Calculated properties

compound	space group	case	theory	result
Ta2MoGe2Si4	C2	-	MACE-MPA-0 (machine-learned potential)	Hill-averaged shear modulus G$_H$ 140.3 GPa; VRH Young's modulus 349.6 GPa; Poisson's ratio from the Hill-averaged bulk and shear moduli 0.246; polycrystalline longitudinal sound velocity 6.799 km/s; transverse acoustic velocity v$_T$ in polycrystalline form 3.945 km/s; Θ$_D$ (elastic) 532.8 K
Ba$_2$Au$_3$Sn$_4$Bi	P$\bar{4}$m2	point defect V$_{Ba}$ (q = 0), 30 atoms per supercell	DFT (PBEsol)	density of electronic states g(E) within roughly 0.4 eV on either side of the Fermi level 0.406 states/eV per atom